DFT results

At the Boltzmann transport in two models of scattering (r²SCAN's bands fitted to HSE06's, with spin-orbit coupling) level, BaIn2Sb4 (Pnma, No. 62) (temperature: 600, bands: hse06, doping: 19) shows a dual-sign Seebeck coefficient at 600 K of 181 uV/K.

At the r²SCAN level, Sr2LuBiO6 (P21/c, No. 14) shows a crystal density of 7.50 g cm⁻³, a formation energy with respect to competing phases of -55 meV/atom and an atomisation energy per atom of 5.40 eV/atom.

At the r²SCAN level, GaPSe2S2 (P21/c, No. 14) shows a bulk modulus B0 of 11 GPa.

According to r²SCAN+rVV10, anti-Th3P4-type La4Bi3 has a crystal density of 8.18 g cm⁻³, a formation energy with respect to competing phases of 18 meV/atom, an atomisation energy per atom of 4.62 eV/atom and an electronic density of states at the Fermi level N(EF) of 0.67 per eV per atom.

According to r²SCAN, KV3O7 (Pmmn, No. 59) (remark: the magnetic order is undecided) has a magnetic moment of 0.18 μB/atom.

At the HSE06 level, Lu3AlO6 (R-3) shows a formation energy per atom of -3.53 eV/atom.

According to r²SCAN, Au4Si (I-42m, No. 121) has a ratio of the second-largest to the largest principal plasma energy of 0.80, a solar absorptance of a flat surface of 37 %, a visible light transmittance of a film 10 nm thick of 20 %, a Q_LSP (−ε′/ε″) at 633 nm of 0.34, a spectral reflectance at 633 nm of 64 % and a ΔR between polarizations at 633 nm of 13 points.

According to r²SCAN, Ca4OF6 (P42/nmc) has a crystal density of 3.05 g cm⁻³, a formation energy with respect to competing phases of 26 meV/atom and an atomisation energy per atom of 5.53 eV/atom.

At the Boltzmann equation in r²SCAN level, Zn2Al2S5 (P21, No. 4) shows a r2SCAN coherence fraction κC/(κP + κC) at 300 K of 1.46 %, a max/min LTC anisotropy at 300 K (DFT-r2SCAN + BTE) of 1.38, a lattice thermal conductivity along the least conductive direction at 300 K (BTE, r2SCAN) of 7.60 W m-1 K-1, a mean phonon Γ/ω (r2SCAN, 300 K) of 1.1 % and a κl,avg (300 K, phonon BTE, r2SCAN) of 8.85 W m-1 K-1.

According to r²SCAN, YGaN2 (Pna21, No. 33) has a G-modulus of 46 GPa and a tensile modulus of 126 GPa.

At the rev-vdW-DF2 level, Mg2In2SeS4 (P-3m1, No. 164) shows a V/N of 23.2 Å3/atom.

According to r²SCAN, Na4CdO3 (Cc, No. 9) has a V/N of 15.8 Å3/atom.